formula  system  functional  remark  Co 2p3/2 XPS peak position on a Fermi-referenced binding-energy scale calibrated with one measured line [eV]
clean Co(0001) surface  surface Co atom (bonded to H and 9 Co, and to Si of the adsorbate; 0.1 Å above the adsorbate-free surface's top heavy atom) beside reacted SiHCl3 (split into Cl2Si (on Co), H (on Co) and Cl (on Co)), adsorbate coverage of 1.19 per nm²  RPBE ΔSCF on r2SCAN+rVV10 geometries  its lab check passed, but had no case like this; its calibration, in a metal, may not carry over; other products may be lower; about the mean of a spin-split line  778.24